crystal & symmetry & theory & remark & highest Γ-point phonon frequency [cm^-1] \\
\hline
Au₆Cu₃Ga₂ & #2 & r2SCAN & without LO-TO splitting & 199 \\
Zr2MoGe6 & C222 & PET-OMAD-S (machine-learned potential) & without LO-TO splitting & 260 \\
Ir₂Rh₇ & #162 & PET-OMat-S (machine-learned potential) & without LO-TO splitting & 217 \\
RuPtNi3Al5 & P4mm & PET-OMat-S (machine-learned potential) & without LO-TO splitting & 386 \\
MgPd₃Au₃ & #176 & PET-OMat-S (machine-learned potential) & without LO-TO splitting & 236 \\
Sc₄AuGa₃ & #123 & SevenNet-l3i5 (machine-learned potential) & without LO-TO splitting & 213 \\
InTeS₂ & #166 & SevenNet-l3i5 (machine-learned potential) & without LO-TO splitting & 374 \\
MgPbSSe & #187 & PBEsol & without LO-TO splitting & 347 \\
Fe4CoSi & P4/mmm & PBEsol & without LO-TO splitting & 375 \\
BaMo₂F₈ & #71 & PBEsol & not the ground state; without LO-TO splitting & 537 \\
Co5NiGa6 & Cmmm & PBEsol & without LO-TO splitting & 272 \\
RuCo₂Al & #225 & r2SCAN & without LO-TO splitting & 325 \\